formula, space group, case, method, remark, result
alpha-magnesium, -, -, PET-OMat-S (machine-learned potential), -, min. optical phonon freq. at Γ (imag. as negative) 130.9 cm⁻¹
HfZrCoSi2, I-4m2, -, MACE-MPA-0 (machine-learned potential), -, min. optical phonon freq. at Γ (imag. as negative) 92.16 cm⁻¹
SnPt₂Cr, Fm-3m, -, DFT-PBEsol, not the ground state, min. optical phonon freq. at Γ (imag. as negative) 62.83 cm⁻¹
W₂MoNaSe₃, P2₁/m, -, SevenNet-0 (machine-learned potential), -, min. optical phonon freq. at Γ (imag. as negative) 36.14 cm⁻¹
FePt2Rh, I-4m2, -, DFT-PBEsol, -, min. optical phonon freq. at Γ (imag. as negative) 121.0 cm⁻¹
HfIn₂C, P6₃/mmc, -, DFT (LDA), -, min. optical phonon freq. at Γ (imag. as negative) 36.67 cm⁻¹
BaCd3O4, Cmmm, -, MACE-MPA-0 (machine-learned potential), -, min. optical phonon freq. at Γ (imag. as negative) -124.9 cm⁻¹
Mo3Pd5, Pmm2, -, EAM (force field), -, min. optical phonon freq. at Γ (imag. as negative) 61.24 cm⁻¹
H₅PCl₂, Imm2, -, r2SCAN+D3(BJ), -, min. optical phonon freq. at Γ (imag. as negative) 10.67 cm⁻¹
Ca5S4Se, C2/m, -, DFT-PBEsol, -, min. optical phonon freq. at Γ (imag. as negative) 103.2 cm⁻¹
Fr₂TeCl₆, Fm-3m, -, PET-MAD-S 1.6 (machine-learned potential), -, min. optical phonon freq. at Γ (imag. as negative) -35.25 cm⁻¹
FeIrCaP₂, I-4m2, -, DFT-PBEsol, -, min. optical phonon freq. at Γ (imag. as negative) 146.0 cm⁻¹
SnSi₅N₈, I-4, on the lattice of GeSi5N8, DFT-PBEsol, -, min. optical phonon freq. at Γ (imag. as negative) 126.8 cm⁻¹; average electronic part of the relative permittivity 4.954; long-wavelength index of refraction (isotropic average) 2.226; Δn (n_e − n_o) -0.003
Ga₂Nb₅C₃, R-3m, -, PET-OMat-S (machine-learned potential), -, min. optical phonon freq. at Γ (imag. as negative) 68.27 cm⁻¹
Nb3TeS5, P31m, -, GFN1-xTB (tight binding), doubtful: it relaxed to a cell whose proportions differ from the given one's by over 8%, min. optical phonon freq. at Γ (imag. as negative) -57.58 cm⁻¹
PtCo₄Fe₅, P4/mmm, -, EAM (force field), doubtful: it relaxed to a cell whose proportions differ from the given one's by over 8%, min. optical phonon freq. at Γ (imag. as negative) 75.30 cm⁻¹